DFT results

crystal; space group; system; method; remark; result
monoclinic ZrO2; P21/c; Ti on Zr's site next to interstitial O, charge +2, atom: Ti with 8 O at 1.92 to 2.24 Å, part of the defect; r2SCAN ΔSCF; such values missed their lab check, which had only other elements; "Ti 2p binding energy minus that of titanium substituting for zirconium in charge state 0 0.56 eV; initial-state Ti 2p binding-energy shift with respect to the Ti_Zr defect with charge 0 0.65 eV; final-state screening term in ΔE_B(Ti 2p) relative to Ti_Zr(q = 0) -0.09 eV"
sandwich of non-crystalline ZrO2 between TiN(001) slabs (oxygen content raised by 5.2 atoms per nm²); -; "Ti atom (bonded to 5 N at 2.00 to 2.16 Å and 1 F at 2.10 Å; bonded to the added F; in the electrode's outer plane) at F on O's site (1.9 Å into the amorphous ZrO2 from the electrode's outer plane) in a stack"; LAK ΔSCF on r2SCAN geometries; "atoms' shifts narrowly missed their lab check; one small model of the interface"; XPS binding-energy shift of Ti 2p from the same atom's defect-free value -0.42 eV